Computed values

PBEsol gives La3PdAl3Si2 [P-62m, hexagonal] a c33 of 156.6 GPa, a c44 of 76.14 GPa, a polycrystalline Poisson's ratio ν (Hill average) of 0.270, a speed of sound (longitudinal, polycrystalline) of 4.990 km/s, a v_t (polycrystal) of 2.801 km/s and a θ_D from the mean sound velocity of 333.8 K. HSE06 predicts that Ti4ZnInN2 [P-6m2] has a c33 of 275.6 GPa, a c44 of 109.5 GPa, a polycrystalline Poisson's ratio ν (Hill average) of 0.216, a speed of sound (longitudinal, polycrystalline) of 6.995 km/s, a v_t (polycrystal) of 4.210 km/s and a θ_D from the mean sound velocity of 581.0 K. PBEsol predicts that NaBiSSe [R3m, rhombohedral] has a c33 of 54.52 GPa, a c44 of 23.58 GPa, a polycrystalline Poisson's ratio ν (Hill average) of 0.253, a speed of sound (longitudinal, polycrystalline) of 3.560 km/s, a v_t (polycrystal) of 2.047 km/s and a θ_D from the mean sound velocity of 231.8 K. r2SCAN gives SrPt2Ga3 [P6/mmm, hexagonal] a c33 of 219.8 GPa, a c44 of 36.91 GPa, a polycrystalline Poisson's ratio ν (Hill average) of 0.345, a speed of sound (longitudinal, polycrystalline) of 3.915 km/s, a v_t (polycrystal) of 1.904 km/s and a θ_D from the mean sound velocity of 239.7 K. PBEsol predicts that Sc4SnN2Se [P-6m2, hexagonal] has a c33 of 247.8 GPa, a c44 of 87.10 GPa, a polycrystalline Poisson's ratio ν (Hill average) of 0.215, a speed of sound (longitudinal, polycrystalline) of 6.743 km/s, a v_t (polycrystal) of 4.062 km/s and a θ_D from the mean sound velocity of 533.4 K. PBEsol gives Pd4AgGaP [P4/mmm, tetragonal] a c33 of 258.1 GPa, a c44 of 49.63 GPa, a polycrystalline Poisson's ratio ν (Hill average) of 0.357, a speed of sound (longitudinal, polycrystalline) of 4.949 km/s, a v_t (polycrystal) of 2.336 km/s and a θ_D from the mean sound velocity of 318.5 K. PBEsol predicts that SrMgAu2Si2 [P-3m1, trigonal] has a c33 of 88.32 GPa, a c44 of 34.03 GPa, a polycrystalline Poisson's ratio ν (Hill average) of 0.282, a speed of sound (longitudinal, polycrystalline) of 4.158 km/s, a v_t (polycrystal) of 2.290 km/s and a θ_D from the mean sound velocity of 280.7 K. PBEsol predicts that ZnInGaTe4 [I-4, tetragonal] has a c33 of 46.00 GPa, a c44 of 22.47 GPa, a highest Γ-point phonon frequency of the simulation cell of 207.9 cm⁻¹, a ΔE_mix vs. I-4 ZnIn2Te4 and I-4 ZnGa2Te4 of 1.406 meV/atom, a polycrystalline Poisson's ratio ν (Hill average) of 0.260 and a speed of sound (longitudinal, polycrystalline) of 3.148 km/s. PBEsol predicts that Hf3Ru3BP2 [P-62m, hexagonal] has a c33 of 343.9 GPa, a c44 of 149.7 GPa, a polycrystalline Poisson's ratio ν (Hill average) of 0.277, a speed of sound (longitudinal, polycrystalline) of 5.838 km/s, a v_t (polycrystal) of 3.243 km/s and a θ_D from the mean sound velocity of 445.8 K. PBEsol gives Sr2CaAg3 [P4/mmm] a c33 of 50.47 GPa, a c44 of 17.81 GPa, an orientationally averaged unscreened plasma frequency of 5.197 eV, a ħω_p,ab of 5.305 eV, a c-axis unscreened plasma energy of 4.975 eV and a direction-averaged ρλ of 11.44 10⁻¹⁶ Ω m². PBEsol predicts that NaCaLuF6 [P3] has a c33 of 153.8 GPa, a c44 of 49.69 GPa, a polycrystalline Poisson's ratio ν (Hill average) of 0.272, a speed of sound (longitudinal, polycrystalline) of 5.226 km/s, a v_t (polycrystal) of 2.926 km/s and a θ_D from the mean sound velocity of 425.9 K. PBEsol predicts that ZrTaAlC [P63mc, hexagonal] has a c33 of 275.1 GPa, a c44 of 128.4 GPa, a polycrystalline Poisson's ratio ν (Hill average) of 0.220, a speed of sound (longitudinal, polycrystalline) of 6.191 km/s, a v_t (polycrystal) of 3.710 km/s and a θ_D from the mean sound velocity of 491.5 K. HSE06 gives ZrHfPt [P4/nmm] a c33 of 170.1 GPa, a c44 of 82.25 GPa, a polycrystalline Poisson's ratio ν (Hill average) of 0.316, a speed of sound (longitudinal, polycrystalline) of 4.264 km/s, a v_t (polycrystal) of 2.213 km/s and a θ_D from the mean sound velocity of 273.4 K. r2SCAN gives Ca2CuPtN [P4/mmm, tetragonal] a c33 of 238.8 GPa, a c44 of 36.75 GPa, a polycrystalline Poisson's ratio ν (Hill average) of 0.264, a speed of sound (longitudinal, polycrystalline) of 4.814 km/s, a v_t (polycrystal) of 2.728 km/s and a θ_D from the mean sound velocity of 347.0 K. PBEsol predicts that CsIrTe2 [P-3m1, trigonal] has a c33 of 72.08 GPa, a c44 of 24.81 GPa, a polycrystalline Poisson's ratio ν (Hill average) of 0.262, a speed of sound (longitudinal, polycrystalline) of 3.338 km/s, a v_t (polycrystal) of 1.896 km/s and a θ_D from the mean sound velocity of 201.5 K. HSEsol gives Sr2Pd3Ge [R-3m] a c33 of 159.7 GPa, a c44 of 11.83 GPa, a polycrystalline Poisson's ratio ν (Hill average) of 0.367, a speed of sound (longitudinal, polycrystalline) of 3.916 km/s, a v_t (polycrystal) of 1.794 km/s and a θ_D from the mean sound velocity of 222.7 K. PBEsol gives V2Ir3Al [P4/mmm, tetragonal] a c33 of 391.0 GPa, a c44 of 170.6 GPa, an orientationally averaged unscreened plasma frequency of 5.780 eV, a ħω_p,ab of 6.072 eV, a c-axis unscreened plasma energy of 5.148 eV and a direction-averaged ρλ of 7.798 10⁻¹⁶ Ω m². PBEsol gives InAl2P2Sb [P3m1, trigonal] a c33 of 127.4 GPa, a c44 of 22.76 GPa, a polycrystalline Poisson's ratio ν (Hill average) of 0.319, an empirically predicted hardness H_V of 3.886 GPa, a speed of sound (longitudinal, polycrystalline) of 4.926 km/s and a v_t (polycrystal) of 2.542 km/s. PBEsol predicts that Ti4RuAg [P4/mmm] has a c33 of 186.4 GPa, a c44 of 87.25 GPa, an orientationally averaged unscreened plasma frequency of 3.453 eV, a ħω_p,ab of 3.831 eV, a c-axis unscreened plasma energy of 2.531 eV and a direction-averaged ρλ of 17.07 10⁻¹⁶ Ω m². PBEsol predicts that InGa4Bi5 [I-4m2] has a c33 of 56.73 GPa, a c44 of 22.48 GPa, a polycrystalline Poisson's ratio ν (Hill average) of 0.311, a speed of sound (longitudinal, polycrystalline) of 2.964 km/s, a v_t (polycrystal) of 1.552 km/s and a θ_D from the mean sound velocity of 161.2 K. PBEsol predicts that YZrSnC [P63mc, hexagonal] has a c33 of 208.3 GPa, a c44 of 69.03 GPa, a polycrystalline Poisson's ratio ν (Hill average) of 0.230, a speed of sound (longitudinal, polycrystalline) of 5.582 km/s, a v_t (polycrystal) of 3.304 km/s and a θ_D from the mean sound velocity of 405.7 K. PBEsol gives Lu2Zn2AsSbO2 [P4mm] a c33 of 119.5 GPa, a c44 of 18.56 GPa, a polycrystalline Poisson's ratio ν (Hill average) of 0.316, a speed of sound (longitudinal, polycrystalline) of 3.839 km/s, a v_t (polycrystal) of 1.992 km/s and a θ_D from the mean sound velocity of 257.1 K. PBEsol gives V4InC2As [P-6m2, hexagonal] a c33 of 318.4 GPa, a c44 of 140.9 GPa, a polycrystalline Poisson's ratio ν (Hill average) of 0.240, a speed of sound (longitudinal, polycrystalline) of 7.011 km/s, a v_t (polycrystal) of 4.102 km/s and a θ_D from the mean sound velocity of 587.6 K. PBEsol gives NbWHfC3 [P3m1, trigonal] a c33 of 313.4 GPa, a c44 of 58.01 GPa, a polycrystalline Poisson's ratio ν (Hill average) of 0.370, a speed of sound (longitudinal, polycrystalline) of 5.533 km/s, a v_t (polycrystal) of 2.511 km/s and a θ_D from the mean sound velocity of 350.3 K. PBEsol predicts that Ta4V3 [P6/mmm] has a c33 of 345.6 GPa, a c44 of 67.37 GPa, a polycrystalline Poisson's ratio ν (Hill average) of 0.362, a speed of sound (longitudinal, polycrystalline) of 4.693 km/s, a v_t (polycrystal) of 2.185 km/s and a θ_D from the mean sound velocity of 291.8 K. PBEsol gives Ba2TaS2Se2 [I4/mmm, tetragonal] a c33 of 109.0 GPa, a c44 of 18.45 GPa, a polycrystalline Poisson's ratio ν (Hill average) of 0.290, a speed of sound (longitudinal, polycrystalline) of 4.218 km/s, a v_t (polycrystal) of 2.293 km/s and a θ_D from the mean sound velocity of 256.3 K. PBEsol gives Ga3AlN3P [R3m, rhombohedral] a c33 of 293.7 GPa, a c44 of 69.36 GPa, a polycrystalline Poisson's ratio ν (Hill average) of 0.268, an empirically predicted hardness H_V of 12.34 GPa, a speed of sound (longitudinal, polycrystalline) of 7.265 km/s and a v_t (polycrystal) of 4.091 km/s. PBEsol gives Ni3AuSn2 [P6/mmm, hexagonal] a c33 of 245.7 GPa, a c44 of 52.89 GPa, an orientationally averaged unscreened plasma frequency of 4.599 eV, a ħω_p,ab of 3.557 eV, a c-axis unscreened plasma energy of 6.175 eV and a direction-averaged ρλ of 14.75 10⁻¹⁶ Ω m². PBEsol predicts that TaW4 [I4/mmm, tetragonal] has a c33 of 498.0 GPa, a c44 of 134.2 GPa, an orientationally averaged unscreened plasma frequency of 6.139 eV, a ħω_p,ab of 6.206 eV, a c-axis unscreened plasma energy of 6.002 eV and a direction-averaged ρλ of 12.13 10⁻¹⁶ Ω m². PBEsol predicts that Pb4Hg2Se5Te [P-3m1, trigonal] has a c33 of 78.20 GPa, a c44 of 20.94 GPa, a polycrystalline Poisson's ratio ν (Hill average) of 0.352, a speed of sound (longitudinal, polycrystalline) of 3.028 km/s, a v_t (polycrystal) of 1.445 km/s and a θ_D from the mean sound velocity of 161.0 K. PBEsol predicts that ZrMo5 [P4/mmm, tetragonal] has a c33 of 372.9 GPa, a c44 of 82.20 GPa, a polycrystalline Poisson's ratio ν (Hill average) of 0.312, a speed of sound (longitudinal, polycrystalline) of 6.096 km/s, a v_t (polycrystal) of 3.186 km/s and a θ_D from the mean sound velocity of 419.6 K. HSE06 gives CaPdRuSi2 [I-4m2, tetragonal] a c33 of 198.7 GPa, a c44 of 76.59 GPa, a polycrystalline Poisson's ratio ν (Hill average) of 0.233, a speed of sound (longitudinal, polycrystalline) of 6.326 km/s, a v_t (polycrystal) of 3.732 km/s and a θ_D from the mean sound velocity of 480.9 K.